Calculated properties

According to r2SCAN+rVV10, a hexagonal NbSi2(0001)/monoclinic AsS2(100) stack (remark: this method failed a lab check: work of separation) has an ideal work of separation (W_sep) of 2.16 J m-2.
According to r2SCAN with HSE06 band edges, largely disordered CaZr on a-Al2O3 (remark: a learned potential made the glass; doubtful) has a hole Schottky barrier of 5.342 eV.
At the r2SCAN+rVV10 level, P21/m Ir4Si5(100) on Fm-3m SrTe(100) shows a shortest interatomic distance across the interface of 2.65 Å and an interface dipole potential of 1.32 eV.
According to r2SCAN with hybrid band edges, a-Hf0.7La0.3O1.59N0.18/4H-SiC (remark: a learned potential made the glass) has a band offset VBM(semiconductor) − VBM(insulator) of 1.424 eV.
According to r2SCAN+rVV10, a rhombohedral La2GeI2(0001)/monoclinic Ga4GeO8(20-1) stack has an ideal work of separation (W_sep) of 0.19 J m-2, a shortest interatomic distance across the interface of 3.21 Å and an interface dipole potential of -0.85 eV.
According to r2SCAN+rVV10 with HSE06 band edges, cubic V3Sn(110) on tetragonal CuAlSe2(101) (remark: this method failed a lab check: a barrier's change between two metals on one substrate) has an electron Schottky barrier of 1.18 eV and a hole Schottky barrier of 1.13 eV.
According to r2SCAN+rVV10, Fm-3m SrS(100) on I-42m Cu2CdSiTe4(001) has an ideal work of separation (W_sep) of 0.61 J m-2, a shortest interatomic distance across the interface of 2.25 Å and an interface dipole potential of -1.15 eV.
At the DFT-HSE06 level, MoSi2(110)/Si(111) interface with interstitial Cl (1.95×10¹⁴ per cm²) (remark: another sort of site lies lower; a nearly equal site gives another shift; a lone dopant may differ; an idealized interface; the same calculation in r2SCAN failed its lab check) shows an n-type Schottky barrier ΦBn of 0.55 eV and a Schottky barrier height for holes of 0.60 eV.
According to HSE06 + SOC, Al0.125Ga0.875As0.875P0.125/Al0.1875Ga0.8125As on GaAs(110) has a band offset CBM(second layer) − CBM(first layer) of 0.019 eV, a band offset VBM(first layer) − VBM(second layer) of -0.003 eV, a computed bandgap of the first layer of 1.518 eV and a computed bandgap of the second layer of 1.534 eV.
According to r2SCAN+rVV10, Sn(100) on SrO(001) (rock salt structure) (remark: this method failed a lab check: a work of adhesion's change between two substrates) has a separation work of 0.67 J m-2, a min(W_sep, 2γ_metal) of 0.67 J m-2 and a contact angle of 82 deg.
At the r2SCAN+rVV10 level, Pm-3m LaMg(100) on P4/mmm FeNi(001) shows an ideal work of separation (W_sep) of 3.06 J m-2, a shortest interatomic distance across the interface of 2.50 Å and a work function of the film minus that of the substrate of -2.01 eV.
At the r2SCAN with HSE06 band edges level, a VIr contact on Si(110) (remark: this method failed its lab check) shows an electron Schottky barrier of 0.67 eV and a hole Schottky barrier of 0.45 eV.